bare monoclinic HfO2(001), Ga atom (bonded to 3 C, and to O of the surface) of intact adsorbed GaEt3, coverage 0.95 per nm² by r²SCAN ΔSCF on r²SCAN+rVV10 geometries (remark: not checked against measurements; the surface is metastable, as it has a lower form) -> Ga 2p3/2 core-level binding-energy shift relative to Ga bonded to 3 C in gaseous GaEt3 -0.88 eV, initial-state part of the Ga 2p3/2 shift (relative to Ga bonded to 3 C in gaseous GaEt3) 0.29 eV, final-state (screening) part of the Ga 2p3/2 shift (relative to Ga bonded to 3 C in gaseous GaEt3) -1.17 eV
monoclinic HfO2(010) sandwiched between Mo(110) electrodes with 5.6 additional O atoms/nm², added N atom (bonded to 2 Mo at 1.90 to 2.54 Å and 2 Hf at 2.09 to 2.16 Å; 1.7 Å into the monoclinic HfO2(010) from the electrode's outer plane) at N on O's site (1.7 Å into the monoclinic HfO2(010) from the electrode's outer plane) in a stack by PBEsol ΔSCF on r²SCAN geometries (remark: atoms' shifts narrowly missed their lab check; one small model of the interface; the oxide's binding energies are probably too high) -> N 1s XPS peak position in binding energy (EF = 0, calibrated to one measured peak) 396.28 eV
amorphous In-Ga oxide (In:Ga = 2:1), O atom (bonded to 3 In and 1 Ga at 1.89 to 2.48 Å), defect-free, quenched sample 6 by r2SCAN meta-GGA (remark: such values missed their lab check; a learned potential made the glass) -> nuclear quadrupole coupling constant C_Q of ¹⁷O -3.35 MHz, asymmetry ηQ of the quadrupole coupling tensor 0.53
bare Ge(100), with buckled dimers (p(2×2)), N atom (in C6H18N3Sn; bonded to 2 C and Sn) of reacted Sn(NMe2)4 (split into C6H18N3Sn (on Ge) and C2H6N (on Ge)), coverage 0.78 per nm² by r²SCAN on r²SCAN+rVV10 geometries (remark: other products may be lower) -> Q_Bader of N (ground state) -1.32 e, final-state partial charge on N from Bader analysis, including the charge of the core hole -1.21 e, adsorbate Bader electron gain in the core-hole state (overstates charge transfer) 0.24